Simulation summary

| crystal | symmetry | functional | Fröhlich scattering fraction for holes in the impurity-free crystal at 600 K [%] | p-type power factor anisotropy at 600 K (AMSET, best-axis peak over worst-axis value at the same doping) | p-type PF_max (AMSET, best axis, 600 K) [μW/(cm K²)] | AMSET electrical conductivity at 600 K for a hole concentration of 10¹⁹ cm⁻³ [S/cm] | hole drift mobility μ computed using AMSET at a carrier density of 10¹⁹ cm⁻³ and 600 K [cm²/(V s)] |
|---|---|---|---|---|---|---|---|
| IrTe$_6$Br$_3$ | R$\bar{3}$c, No. 167 | AMSET without the carriers' screening of phonons (r²SCAN's bands fitted to HSE06's, with spin-orbit coupling) | 95 | 1.4 | 6.9 | 12 | 8 |